| Formula | Case | Functional | Remark | Isotropic component of the ⁵⁷Fe A tensor [MHz] | Anisotropic ⁵⁷Fe hyperfine coupling constant b (A∥ = a + 2b) [MHz] |
|---|---|---|---|---|---|
| monoclinic gallium sesquioxide | iron–zinc complex (Fe<sub>Ga</sub>–Zn<sub>Ga</sub>), charge +1, spin 3/2, on the Ga site with 4 O at a mean 1.84 Å and the Ga site with 6 O at a mean 2.00 Å, about C1 symmetry, nucleus: Fe with 6 O at 1.72 to 2.00 Å, part of the defect and with the most spin | PBEsol on HSE06 geometries | transition-metal guests' couplings missed their lab check; the ground state is unsure; the orbital term is left out, and may be large | -12.5 | 0.91 |